Simulation summary

* gas-phase reaction Ga(nBu)Cl2 → GaHCl2 + C4H8, C4H8: 1-butene: PBE0-D3(BJ) (remark: the same calculation in ωB97M-V missed its lab check) enthalpy of activation, ΔH‡, at T = 298 K for one step 171.7 kJ mol⁻¹, ΔS^‡ for one step at 298 K, 1 bar -8 J/(mol K)
* gas-phase reaction Si(CH3)3(N(CH3)2) + SiF(OSiH3)3 → SiF(CH3)3 + Si(OSiH3)3(N(CH3)2), second reactant: a molecular model of a fluoride; surface modeled: silica: r2SCAN-D4//ωB97X-D3(BJ) (remark: not checked against measurements) enthalpic barrier at 298 K from infinitely separated reactants along the singlet reaction path 73.2 kJ mol⁻¹
* gas-phase reaction Sb(NMe2)3 + NH3 → Sb(NH2)(NMe2)2 + HNMe2: CCSD(T)//PBE0-D3(BJ) (remark: not checked against measurements; the barrier from the reactants' complex may be much higher) apparent enthalpy barrier of the single step at 298 K, relative to infinitely separated reactants 74.4 kJ mol⁻¹
* gas-phase reaction HN(CH3)2 + cyclo[CH2SiH2CH2SiH2] → CH3N(CH3)SiH2CH2SiH2CH3, second reactant: a molecular model of a carbosilane ring of two Si; surface modeled: a low-k organosilicate: PW6B95-D3(BJ)//ωB97X-D3(BJ) (remark: not checked against measurements) enthalpic barrier at 298 K from infinitely separated reactants along the singlet reaction path 99.4 kJ mol⁻¹
* gas-phase proton-transfer reaction Ir(CH<sub>2</sub>CHCH<sub>2</sub>)(CO)<sub>3</sub> + N<sub>2</sub>H<sub>4</sub> → Ir(NH<sub>2</sub>NH)(CO)<sub>3</sub> + CH<sub>3</sub>CHCH<sub>2</sub>: r2SCAN-D4//ωB97X-D3(BJ) (remark: the same calculation in ωB97M-V missed its lab check on activation energies) enthalpic barrier at 298 K from infinitely separated reactants along the singlet reaction path 30.5 kJ mol⁻¹
* gas-phase reaction TaHF4 → TaF3 + HF: ωB97M(2)//PBE0-D3(BJ) (remark: not checked against measurements; the saddle lies below the separated products) enthalpy of activation, ΔH‡, at T = 298 K for one step 268.1 kJ mol⁻¹
* gas-phase reaction SiH3(GeH3) → SiH2 + GeH4: CCSD(T)//ωB97M-V (remark: the same calculation in ωB97M-V missed its lab check; the saddle lies below the separated products) enthalpy of activation, ΔH‡, at T = 298 K for one step 206.2 kJ mol⁻¹
* ligand-exchange pathway from SiCl<sub>4</sub> + SiH<sub>4</sub> to SiHCl<sub>3</sub> + SiH<sub>3</sub>Cl in the gas phase: CCSD(T)//ωB97X-D3(BJ) (remark: not checked against measurements) enthalpic barrier at 298 K from infinitely separated reactants along the singlet reaction path 196.2 kJ mol⁻¹
* gas-phase reaction La(dmap)3 + H2O → La(OH)(dmap)2 + Hdmap, dmap: 1-dimethylamino-2-propoxo: ωB97M-V//PBE0-D3(BJ) (remark: not checked against measurements; the saddle lies below the separated products; the reactants first form a complex; the barrier from the reactants' complex may be much higher) apparent enthalpy barrier of the single step at 298 K, relative to infinitely separated reactants -61.4 kJ mol⁻¹, single-step activation free energy from separated reactants at 298 K and 1 bar -12 kJ mol⁻¹, single-step activation free energy from separated reactants at 500 K and 1 bar 21 kJ mol⁻¹, single-step activation free energy from separated reactants at 700 K and 1 bar 53 kJ mol⁻¹
* the gas-phase reaction Sb(NEt2)3 → Sb(NHEt)(NEt2)2 + C2H4: ωB97M(2)//PBE0-D3(BJ) (remark: not checked against measurements) enthalpy of activation, ΔH‡, at T = 298 K for one step 261.5 kJ mol⁻¹
* gas-phase reaction Si(OCH3)3(CH2CH2CH3) + Si(OH)(OSiH3)3 → Si(OCH3)2(CH2CH2CH3)(OSi(OSiH3)3) + CH3OH, second reactant: a molecular model of a lone silanol; surface modeled: silica: ωB97M-V//ωB97X-D3(BJ) (remark: not checked against measurements) enthalpic barrier at 298 K from infinitely separated reactants along the singlet reaction path 48.9 kJ mol⁻¹
* gas-phase reaction Pt(CH3)3Cp → Pt(CH3)Cp + C2H6: PBE0-D3(BJ) (remark: the same calculation in ωB97M-V missed its lab check on main-group barriers) ΔH‡ at 298 K for one step 187.5 kJ mol⁻¹, activation entropy ΔS‡ at 298 K, 1 bar, one step -17 J/(mol K)